DFT results

Formula	Space group	Case	Functional	Ionization energy [eV]
vacancy-ordered double perovskite Cs2HfCl6	-	(111) surface plane, thickness t = 6.0 Å	HSE06@PBE	7.8
LiBSe2	P3m1, no. 156	(11-20) surface plane, thickness t = 7.0 Å	HSE06@PBE	5.3